Computed values

Formula; Space group; Theory; Result
sodium palladium phosphide Na2PdP2; P21/c; r2SCAN+rVV10; "mass per unit volume 4.04 g/cm^3; energy relative to the most stable decomposition products -48 meV per atom; atomization energy per atom 3.34 eV atom⁻¹"
HfAu2 intermetallic; I4/mmm; r²SCAN; cell volume per atom 18.4 Å³ per atom
MgTi3Ru2Pt2 intermetallic; P4/nmm; GGA-PBE; cell volume per atom 15.2 Å³ per atom
nickel oxide Ni9O10; P-1; r2SCAN+U; heat of formation -1.14 eV atom⁻¹
NaGeCl3; R-3; HSE; calculated electronic band gap 4.60 eV
Li3Ga7 intermetallic; R-3m; r²SCAN; "mass per unit volume 4.82 g/cm^3; energy relative to the most stable decomposition products 27 meV per atom; atomization energy per atom 2.70 eV atom⁻¹; density of states at the Fermi level 0.37 per eV per atom"
Na5VO4(SO4); Pc; r²SCAN; "mass per unit volume 2.46 g/cm^3; energy relative to the most stable decomposition products 15 meV per atom; atomization energy per atom 4.54 eV atom⁻¹"
OsTeBr; P-3m1; r²SCAN; "mass per unit volume 8.37 g/cm^3; energy relative to the most stable decomposition products 354 meV per atom; atomization energy per atom 3.78 eV atom⁻¹"